Simulation summary

r2SCAN+rVV10 gives the reaction O-SbCl2* + Se(SiMe3)2 → O-SbCl(Se(SiMe3))* + SiMe3Cl (ligand swap with a co-reactant; following O-H* + SbCl3 → O-SbCl2* + HCl; the grafted Sb is bonded to one O of the surface) on α-cristobalite SiO2(101) with 4.9 single silanols per nm² (1.63 nm² cell) a Sb-Se distance at the transition state (a bond that the reaction forms) of 2.61 Å, a Si-Cl distance at the transition state (a bond that the reaction forms) of 2.44 Å, a Se-Si distance at the transition state (a bond that the reaction breaks) of 2.89 Å, a Sb-Cl distance at the transition state (a bond that the reaction breaks) of 2.82 Å and a lower bound on the transition state's imaginary frequency of 112 cm-1.